Calculated properties

We ran r²SCAN + SOC on C₁₆H₁₇NO₃S (#2) and found that its spin splitting of the valence band is 0.00 meV, its spin-splitting coefficient αVB is 0.00 eV Å, its spin-splitting energy ΔE (CB) is 0.00 meV and its conduction-band spin-splitting constant α is 0.00 eV Å. When Tb2Fe17C3 (R-3m) is calculated with DFT (r2SCAN), the Bader partial charge averaged over Tb sites is 1.66 e, the Bader partial charge averaged over Fe sites is 0.05 e and the Bader partial charge averaged over C sites is -1.41 e. When NaInPaBr₆ (#163) is calculated with r²SCAN+rVV10, the magnetization M is 0.1 μ_B/atom. We ran DFT (r2SCAN) on AgAu₅Al (#123) and found that its interband ε2 averaged over 800–2500 nm is 38.